formula & symmetry & theory & cell parameter a [Å] & c [Å] & crystal density [g cm⁻³] & average nearest-neighbor distance ⟨dNN⟩ [Å] & min. internuclear distance [Å] \\
\hline
rhombohedral Pd3AuSn6 & R-3m & r2SCAN & 4.416 & 39.43 & 9.191 & 2.764 & 2.715 \\